Computed values

Crystal & Symmetry & Case & Method & Theoretical E_gap [eV] \\
\hline
γ′-Cu3Al & - & ε_biax = -2% in the (001) plane & r2SCAN meta-GGA & 0.00 \\
YScSi2O7 & C2 & - & GGA-PBEsol & 4.76 \\